* Cl3CoO2P in P2_1/c: r²SCAN+U+rVV10 volume 20 A^3/atom
* BiRu4Sc3 in Im-3m: r²SCAN+rVV10 shear modulus G 75 GPa, elastic modulus 197 GPa